Q: What does DFT-PBE give for the (110) surface of Mn2CoNi intermetallic [P4/mmm, tetragonal] (4.0 Å thick) (remark: doubtful: it includes the strain energy of another functional's geometry)?
A: The surface energy per unit area is 2.4 J/m2.

Q: What does SCC-DFTB (tight binding) give for Ag (silver) [C2/m, monoclinic]?
A: The density of states within about 0.2 eV of the Fermi energy is 0.336 states/eV per atom and the average v_F is 11.67 10⁵ m/s.

Q: What does DFT-PBE give for the (001) surface of In (indium) [I4/mmm, tetragonal] (18.0 Å thick)?
A: The electron work function is 4.0 eV.
When In (tetragonal, In type, I4/mmm) is measured, the work function is 4.08 eV.

Q: What does DFT (LDA) give for an ultrathin sheet of TiSeTe [P3m1, trigonal] (3 monolayers) (remark: doubtful)?
A: The electron work function is 5.1 eV.

Q: What does MACE-MPA-0 (machine-learned potential) give for arsenic on the tellurium site (10-fold site) in potassium telluride (K5Te3) [P-1, triclinic] (1/12 substitution)?
A: The energy of substitution is 2.5 eV.

Q: What does SevenNet-0 (machine-learned potential) give for La2Pd4As3P [Amm2, orthorhombic]?
A: The atomic volume is 20 A^3/atom.

Q: What does DFT-PBEsol give for the (010) surface of TiSi (titanium monosilicide) [Cmmm, orthorhombic] (10.3 Å thick)?
A: The electron work function is 3.7 eV.

Task: estimate the DFT (LDA) result for HfSn2GeO8 [Cmm2, orthorhombic].
Answer: lattice parameter along the a axis 6.578 Å, cell length b 6.610 Å and lattice constant c 6.229 Å